DFT results

Q: What does r2SCAN give for Ra2LaPaO6 (R-3)?
A: The net magnetic moment is 0.0 μB/atom.

Q: What does optB86b-vdW give for Cs3TlTeS (Pmn21)?
A: The net magnetic moment is 0.0 μB/atom.

Task: estimate the r²SCAN+U result for CoMn2ReO6 (R3).
Answer: net magnetic moment 0.0 μB/atom

Q: What does r²SCAN+U give for CrRuSbO6 (P42nm)?
A: The net magnetic moment is 0.1 μB/atom.

Task: estimate the r²SCAN+U result for Ba3Cr2O8 (C2).
Answer: net magnetic moment 0.2 μB/atom

Task: estimate the PBE result for GdNbN2S (P3m1).
Answer: net magnetic moment 0.0 μB/atom

Task: estimate the r2SCAN result for TlLuF6 (P-6m2).
Answer: net magnetic moment 0.0 μB/atom

Q: What does HSEsol give for TlAuS2 (P4/mbm)?
A: The net magnetic moment is 0.0 μB/atom.

Q: What does r2SCAN give for forsterite (Mg2SiO4) (Pnma)?
A: The net magnetic moment is 0.0 μB/atom.

Q: What does r2SCAN give for NaAuF2 (R-3m)?
A: The net magnetic moment is 0.0 μB/atom.

Task: estimate the PBE result for Er3Mo2B10 (P2/m) (remark: 4f moments left out).
Answer: net magnetic moment 0.0 μB/atom

Task: estimate the HSE06+D3 result for Sr2Cd3I10 (P-3m1).
Answer: net magnetic moment 0.0 μB/atom

Q: What does r2SCAN give for YOF (I-4m2)?
A: The net magnetic moment is 0.0 μB/atom.

Q: What does r²SCAN+rVV10 give for Li2PdO2 (Immm)?
A: The net magnetic moment is 0.0 μB/atom.

Q: What does r2SCAN give for MgB4 (Pnma)?
A: The net magnetic moment is 0.0 μB/atom.

Q: What does r2SCAN give for ThMnCoGe2 (I-4m2)?
A: The net magnetic moment is 0.9 μB/atom.

Task: estimate the r²SCAN+rVV10 result for CsCrCl3 (Pm-3m).
Answer: net magnetic moment 0.8 μB/atom

Q: What does HSE06 give for CsBO2 (Fd-3m)?
A: The net magnetic moment is 0.0 μB/atom.

Task: estimate the r²SCAN+U result for LiMn2O4 (P2/m) (remark: the magnetic order is undecided).
Answer: net magnetic moment 1.0 μB/atom

Task: estimate the PBE result for Ag2HfF6 (P-3m1).
Answer: net magnetic moment 0.0 μB/atom

Q: What does r2SCAN give for RbCuS2 (Cmcm)?
A: The net magnetic moment is 0.0 μB/atom.

Q: What does r2SCAN give for NbMnBe (P-62m)?
A: The net magnetic moment is 0.6 μB/atom.

Task: estimate the HSEsol result for Li4BaMgTe4 (P2/m).
Answer: net magnetic moment 0.0 μB/atom

Q: What does PBE give for NaClF2 (I-4m2)?
A: The net magnetic moment is 0.0 μB/atom.

Task: estimate the r2SCAN result for Fe2In3Ga3S12 (P63).
Answer: net magnetic moment 0.0 μB/atom

Q: What does r²SCAN+U give for YMoF6 (Fm-3m)?
A: The net magnetic moment is 0.0 μB/atom.

Task: estimate the PBE result for Lu3O4Br (Cmcm).
Answer: net magnetic moment 0.0 μB/atom

Task: estimate the PBE result for trigonal Se.
Answer: net magnetic moment 0.0 μB/atom

Task: estimate the r²SCAN+U result for FeVF8 (C2/m).
Answer: net magnetic moment 0.0 μB/atom

Q: What does r2SCAN give for Na8Li2O5 (R-3m)?
A: The net magnetic moment is 0.0 μB/atom.

Q: What does r2SCAN give for Ba2CuIrO6 (I4/m)?
A: The net magnetic moment is 0.0 μB/atom.

Task: estimate the r2SCAN result for BaMg2CdIn (I4mm).
Answer: net magnetic moment 0.0 μB/atom